Simulation summary

orthorhombic MgSiAsP in No. 24 (absolute temperature 300 K) was studied in DFT-r2SCAN, where its a-axis lattice thermal conductivity of a single 100 nm grain equals 7.3 W/(m·K), its phonon thermal conductivity in the b direction inside one 100 nm grain equals 8.0 W/(m·K) and its lattice contribution to the thermal conductivity along c within one grain of size 100 nm equals 6.2 W/(m·K). Within DFT-r2SCAN, rhombohedral AgCuF6 (silver copper fluoride) in No. 148 (absolute temperature 600 K) is found to have an a-axis lattice thermal conductivity of a single 100 nm grain of 3.2 W/(m·K), a phonon thermal conductivity in the b direction inside one 100 nm grain of 3.2 W/(m·K) and a lattice contribution to the thermal conductivity along c within one grain of size 100 nm of 4.6 W/(m·K).